[DFT-PBEsol] MnFe2Co3Si6 (C2/m): mixing energy relative to MnCoSi2 and FeCoSi2 in the P4/mmm structure = -1.160 meV atom⁻¹, isotropic Poisson ratio (VRH) = 0.354, polycrystalline P-wave velocity = 7.138 km s⁻¹, polycrystalline shear wave velocity = 3.397 km s⁻¹, θD from elastic constants = 522.1 K